Computed values

[PBEsol] S in bcc Mo at the Σ = 3 symmetric tilt boundary, GB plane (112), rotation axis [1-10], area per solute atom of 0.73 nm² (remark: only its sign in r2SCAN was checked against measurements): Rice-Wang strengthening energy per solute atom (positive = strengthening, negative = embrittling), solute left at its as-cleaved site = -2.87 eV
[r2SCAN] magnesium impurity at the CSL Σ5 (310)[001] symmetric tilt boundary in fcc copper, area per solute atom of 0.81 nm² (remark: only its sign was checked against measurements): Rice-Wang strengthening energy per solute atom (positive = strengthening, negative = embrittling), solute left at its as-cleaved site = 0.19 eV, segregation-induced change in ideal work of fracture per unit area, solute staying at its as-cleaved site = 0.04 J/m2
[RPBE] chlorine substituting for copper at the Σ5 (310)[001] symmetric tilt grain boundary in θ-CuAl2, area per solute atom of 0.91 nm² (remark: not checked against measurements): Δ(2γ_int) per solute atom in the Rice-Wang model, solute at its most stable site on either fracture surface (negative = embrittling) = -3.12 eV
[PBEsol] phosphorus impurity at the CSL Σ5 (310)[001] symmetric tilt boundary in fcc iridium, area per solute atom of 0.94 nm² (remark: only its sign in r2SCAN was checked against measurements): Rice-Wang strengthening energy per solute atom (positive = strengthening, negative = embrittling), solute left at its as-cleaved site = -1.58 eV
[r2SCAN] P-doped Σ7 (0001) twist grain boundary in hcp Ru, area per solute atom of 1.33 nm² (remark: only its sign was checked against measurements): Rice-Wang strengthening energy per solute atom (positive = strengthening, negative = embrittling), solute left at its as-cleaved site = -0.74 eV, segregation-induced change in ideal work of fracture per unit area, solute staying at its as-cleaved site = -0.09 J/m2
[RPBE] Mo_Si at the (011) twin boundary in C54 TiSi2, one solute per 1.13 nm² of boundary, lattice parameters ordered a < b < c (remark: not checked against measurements; the fracture surfaces are metastable): Δ(2γ_int) per solute atom in the Rice-Wang model, solute at its most stable site on either fracture surface (negative = embrittling) = -0.38 eV
[RPBE] fluorine impurity at the CSL Σ5 (310)[001] symmetric tilt boundary in fcc rhodium, area per solute atom of 0.91 nm² (remark: only its sign in r2SCAN was checked against measurements): Δ(2γ_int) per solute atom in the Rice-Wang model, solute at its most stable site on either fracture surface (negative = embrittling) = -2.69 eV
[PBEsol] substitutional Zn at the Ni site of the Σ5 (310)[001] symmetric tilt grain boundary in CsCl-type NiAl, area per solute atom of 0.78 nm² (remark: not checked against measurements): Δ(2γ_int) per solute atom in the Rice-Wang model, solute at its most stable site on either fracture surface (negative = embrittling) = -1.10 eV
[RPBE] interstitial C at the (111) twin boundary in MnP-type NiSi, one solute atom per 1.14 nm² (remark: not checked against measurements; the cut leaves faces that lie above the crystal's plain ones): Rice-Wang strengthening energy per solute atom (positive = strengthening, negative = embrittling), solute left at its as-cleaved site = 0.60 eV